First-principles data

orthorhombic Ge$_2$Sn$_2$Si$_3$C in Amm2, no. 38 | PET-MAD-S 1.6 (machine-learned potential) (remark: doubtful: the cell and its end members may not have kept one structure) | ΔH$_{mix}$ relative to Ge$_2$Si$_5$C (Amm2) and Ge$_2$Sn$_5$C (Amm2): -5.650 meV/atom